Simulation summary

Within PBEsol, Hf2Ge [#140] is found to have a ΔEf of -0.7 eV atom⁻¹.
Within HSE06, a Zn_{Co} center (next to 6 Co, 3 Fe and 3 Ni) in Fe3Co3Ni4 [#156] (16.7% Zn-doped) is found to have a D(E) averaged from about 0.4 eV below to about 0.4 eV above EF of 0.458 states/eV per atom, a spin polarisation near the Fermi level of -54.42 %, a total spin moment per cell of 33.04 μB and a largest atomic spin magnetic moment of 3.124 μB.